At the PBEsol ΔSCF on r²SCAN+rVV10 geometries level, a Cl atom (bonded to B) of intact adsorbed BCl3 on bare α-Al2O3(0001) (coverage 0.73 per nm²) (remark: its lab check passed, but had no case like this; at best metastable, as a reacted form is lower; a bond of the surface opens) shows a binding energy Eb of the chlorine 2p3/2 level with respect to the vacuum level of the surface without adsorbates (calibrated to one measured line) of 205.04 eV.

At the RPBE ΔSCF on r²SCAN+rVV10 geometries level, a Cl atom (in ClGa; bonded to Ga) of reacted GaCl3 (split into ClGa (on Ru) and 2 × Cl (on Ru)) on bare Ru(0001) surface (coverage 0.99 per nm²) (remark: its lab check passed, but had no case like this; other products may be lower; a charge-transfer final state, so the main line may lie higher) shows a Cl 2p3/2 core-level binding energy relative to EF (calibrated against one experimental peak) of 198.36 eV.

According to RPBE ΔSCF on r²SCAN+rVV10 geometries, a Cl atom (bonded to S; one of 2 alike) of gaseous thionyl chloride (SOCl2) (isolated molecule) has a Cl 2p3/2 core ionization energy (vacuum-level reference, calibrated using one measured peak) of 206.32 eV and a Cl 2p3/2 XPS chemical shift referenced to the Cl atom bonded to H in the free HCl molecule of -1.07 eV.

At the PBEsol ΔSCF on r²SCAN+rVV10 geometries level, a Cl atom (bonded to Al of the surface) of reacted SiCl4 (split into Cl3Si (on Al) and Cl (on Al)) on bare Al(111) surface (coverage 0.91 per nm²) (remark: its lab check passed, but had no case like this; other products may be lower) shows a Cl 2p3/2 core-level binding energy relative to EF (calibrated against one experimental peak) of 198.15 eV.

According to r²SCAN ΔSCF on r²SCAN+rVV10 geometries, a Cl atom (bonded to Ti; one of 4 alike) of gaseous titanium tetrachloride (TiCl4) (isolated molecule) has a Cl 2p3/2 core ionization energy (vacuum-level reference, calibrated using one measured peak) of 206.03 eV, a Cl 2p3/2 XPS chemical shift referenced to the Cl atom bonded to H in the free HCl molecule of -1.36 eV, an initial-state contribution to the chlorine 2p3/2 chemical shift from chlorine bonded to hydrogen in HCl vapour of 0.32 eV and a final-state effect on the Cl 2p3/2 core-electron binding energy shift from Cl bonded to H in gaseous HCl of -1.68 eV.

According to PBEsol ΔSCF on r²SCAN+rVV10 geometries, a Cl atom (bonded to Al, and to Cu of the surface; one of 2 alike) of intact adsorbed AlCl3 on bare Cu(111) (coverage 1.14 per nm²) (remark: its lab check passed, but had no case like this) has a Cl 2p3/2 core-level binding energy relative to EF (calibrated against one experimental peak) of 198.54 eV.

At the r²SCAN ΔSCF on r²SCAN+rVV10 geometries level, a Cl atom (bonded to Nb; Cl-Nb 2.26 Å) of intact adsorbed NbCl5 on hydrogen-passivated Si(100)-2×1 surface with a single H on every dimer atom (coverage 0.85 per nm²) (remark: its lab check passed, but had no case like this; less sure, as electrons probably drifted into a level that the hole pulls down) shows a binding energy Eb of the chlorine 2p3/2 level with respect to the vacuum level of the surface without adsorbates (calibrated to one measured line) of 204.41 eV.

According to PBEsol ΔSCF on r²SCAN+rVV10 geometries, a Cl atom (bonded to Si of the surface; Cl-surface Si 2.02 Å; one of 3 alike) of the adsorbed product of the step HfCl3* → HfCl2* + Cl* (earlier: HfCl4 dissociates at its bond to Cl) on bare β-Si3N4(0001) (coverage 0.67 per nm²) (remark: its lab check passed, but had no case like this; the surface is metastable, as it has a lower form; the product may have lower forms) has a binding energy Eb of the chlorine 2p3/2 level with respect to the vacuum level of the surface without adsorbates (calibrated to one measured line) of 204.58 eV.

According to HSE06 ΔSCF on r²SCAN+rVV10 geometries, a Cl atom (in Cl2Si; bonded to Si; one of 2 alike) of reacted SiCl2 (inserted into a surface Ge-Si bond) on (100)-oriented Si0.5Ge0.5 in the 2×1 dimer reconstruction with one chemisorbed H at every dimer atom (coverage 0.82 per nm²) (remark: its lab check passed, but had no case like this; one random arrangement of the alloy; other products may be lower) has a binding energy Eb of the chlorine 2p3/2 level with respect to the vacuum level of the surface without adsorbates (calibrated to one measured line) of 204.06 eV.

According to PBEsol ΔSCF on r²SCAN+rVV10 geometries, a Cl atom (in ClH3MoO3; bonded to Mo) of the adsorbed product of the step O-MoCl2(OH)2* + H2O → O-MoCl(OH)3* + HCl (earlier: MoCl5 binds at O-H and loses Cl as HCl, then H2O replaces the grafted group's Cl with OH, releasing HCl (twice)) on α-cristobalite SiO2(101) surface with 4.9 single silanol groups per nm² (coverage 0.61 per nm²) (remark: its lab check passed, but had no case like this; the product may have lower forms) has a binding energy Eb of the chlorine 2p3/2 level with respect to the vacuum level of the surface without adsorbates (calibrated to one measured line) of 204.06 eV.

At the HSE06 ΔSCF on r²SCAN+rVV10 geometries level, a Cl atom (bonded to Zr; accepting 2 H bonds from O) of intact adsorbed ZrCl4 on a-HfO2 (6.7 OH/nm²) (coverage 0.84 per nm²) (remark: its lab check passed, but had no case like this; one small patch, and a learned potential made the glass; a bond of the surface opens) shows a binding energy Eb of the chlorine 2p3/2 level with respect to the vacuum level of the surface without adsorbates (calibrated to one measured line) of 203.45 eV.

According to RPBE ΔSCF on r²SCAN+rVV10 geometries, a Cl atom (bonded to W; one of 4 alike) of gaseous tetrachlorooxotungsten (WOCl4) (isolated molecule) (remark: its lab check passed, but lacked some of these elements) has a Cl 2p3/2 core ionization energy (vacuum-level reference, calibrated using one measured peak) of 205.90 eV and a Cl 2p3/2 XPS chemical shift referenced to the Cl atom bonded to H in the free HCl molecule of -1.49 eV.

At the RPBE ΔSCF on r²SCAN+rVV10 geometries level, a Cl atom (bonded to Sn) of intact adsorbed SnCl4 on bare NiSi(010), in the setting Pnma, whose b is the shortest axis (coverage 0.89 per nm²) (remark: its lab check passed, but had no case like this; the thin slab distorts; the surface is metastable, as it has a lower form; partly dissociated, with a bond stretched by over 18%; at best metastable, as a reacted form is lower; a charge-transfer final state, so the main line may lie higher) shows a Cl 2p3/2 core-level binding energy relative to EF (calibrated against one experimental peak) of 198.39 eV.

At the PBEsol ΔSCF on r²SCAN+rVV10 geometries level, a Cl atom (bonded to Al and 2 Ru of the surface; one of 2 alike) of reacted NbCl5 (split into Cl3Nb (on Al and Ru) and 2 × Cl (on Al and Ru)) on pristine RuAl (110) facet (coverage 1.00 per nm²) (remark: its lab check passed, but had no case like this; other products may be lower) shows a Cl 2p3/2 core-level binding energy relative to EF (calibrated against one experimental peak) of 198.92 eV.

At the PBEsol ΔSCF on r²SCAN+rVV10 geometries level, a Cl atom (bonded to 3 Ir of the surface) of reacted GeCl4 (split into Cl3Ge (on Ir) and Cl (on Ir)) on bare Ir(111) surface (coverage 0.98 per nm²) (remark: its lab check passed, but had no case like this; other products may be lower) shows a Cl 2p3/2 core-level binding energy relative to EF (calibrated against one experimental peak) of 198.89 eV.

According to r²SCAN ΔSCF on r²SCAN+rVV10 geometries, a Cl atom (in Cl3Hf; bonded to Hf, and to Zn of the surface; one of 2 alike) of the adsorbed product of the step O-H* + HfCl4 → O-HfCl3* + HCl on hydroxylated wz-ZnO(0001) (5.6 μ-OH nm⁻²) (coverage 0.92 per nm²) (remark: its lab check passed, but had no case like this; the slab has an unscreened polarization field; the slab's own field lowers the top's lines by roughly 0.2 eV against the substrate's; the product may have lower forms) has a binding energy Eb of the chlorine 2p3/2 level with respect to the vacuum level of the surface without adsorbates (calibrated to one measured line) of 201.97 eV.